DFT results

According to HSEsol, the neutral Se self-interstitial in RaGa2SiSe6 in #1 (30-atom cell) has a calculated largest gap near EF of 2.641 eV and a calculated energy gap between occupied and unoccupied states of 2.641 eV.
According to r²SCAN, CaCu4Al8 in #12 has a DOS near EF (about ±0.4 eV) of 0.219 states/eV per atom.
At the PET-OMAD-S (machine-learned potential) level, In2AlGa3As4Sb2 in #1 shows a ΔEf of -0.22 eV per atom.
According to r²SCAN, BaAg2VS4 in I222 has a magnetic moment of 0.13 μB per atom.
At the HSE06 level, the (110) surface of FePt5Zn4 in P4/mmm (4.0 Å film) shows a magnetic moment of 0.38 μB per atom.
At the r2SCAN+D3(BJ)-ATM level, the (001) surface of In2VO5 in Cmcm (5.1 Å film) shows a DOS near EF (about ±0.2 eV) of 0.221 states/eV per atom, a degree of spin polarisation around EF of 61.22 % and a maximum site-projected spin moment of 0.621 Bohr magnetons.
According to r²SCAN, the (100) surface of Ag3Sn in I4/mmm (4.2 Å film) has an E_surf of 0.78 J m-2.
At the r²SCAN level, YAu5 in #216 shows a DOS near EF (about ±0.4 eV) of 0.481 states/eV per atom.
At the r²SCAN level, Ag2HgGeS2Se2 in Fmm2 (remark: doubtful: the gap is so narrow that the bands may be inverted) shows an effective mass of electrons of 0.05 m_0.
At the MACE-MPA-0 (machine-learned potential) level, Sc4BBr3Cl2(010) surface in #12 (3.6 Å film) shows an E_surf of 0.64 J m-2.
At the LDA level, a (110) thin film of Rb3Bi (about 10 Å thick) (remark: doubtful) shows a workfunction of 2.85 eV.
At the PBEsol level, a (100) thin film of Ba2As (about 10 Å thick) shows an a-axis length of 4.904 Å, a length of lattice vector b of 17.80 Å, a mean nearest-neighbor separation of 3.259 Å and a geometric thickness (center to center of the outermost atoms) of 9.167 Å.